{"compound": "VCr2Pt8", "space_group": "#71", "method": "GGA-PBEsol", "longitudinal speed of sound in a polycrystal [km/s]": 4.489, "transverse speed of sound in a polycrystal [km/s]": 2.368, "elastic Debye temperature [K]": 320.2}
{"compound": "CrIrGa2", "space_group": "#225", "method": "PET-OMat-S (machine-learned potential)", "longitudinal speed of sound in a polycrystal [km/s]": 4.282, "transverse speed of sound in a polycrystal [km/s]": 2.009, "elastic Debye temperature [K]": 277.5}
{"compound": "B2AlIn5Sb4As4", "space_group": "#44", "method": "PET-OMat-S (machine-learned potential)", "longitudinal speed of sound in a polycrystal [km/s]": 4.036, "transverse speed of sound in a polycrystal [km/s]": 2.189, "elastic Debye temperature [K]": 241.6}
{"compound": "Ga5AlPNAs4", "space_group": "#8", "method": "PET-OMat-S (machine-learned potential)", "longitudinal speed of sound in a polycrystal [km/s]": 5.169, "transverse speed of sound in a polycrystal [km/s]": 3.012, "elastic Debye temperature [K]": 361.4}